Computed values

At the r2SCAN+rVV10 level, the etch step (*O)SiF3 + HCl(g) + NH3(g) → *OH + NH3(g) + SiClF3(g) (HCl breaking the last Si-O back bond, with NH3 as the proton's relay; once the site has reacted with 1 HF) on α-quartz SiO<sub>2</sub>(0001) with a silanol number of 9.7 OH/nm² (all geminal) (computational cell spanning 1.44 nm² in the surface plane) (remark: a proton is already shared or passed in the adsorbed state) shows a zero-point vibrational energy (ZPVE) correction to the coadsorption energy of the two unreacted molecules of 0.28 eV.